| Crystal | Symmetry | System | Method | Volume [Å³ per atom] |
|---|---|---|---|---|
| HfTiRuPtSb2 | Cc | +2.4% uniaxial strain along [010] | PET-MAD-S 1.6 (machine-learned potential) | 20.4 |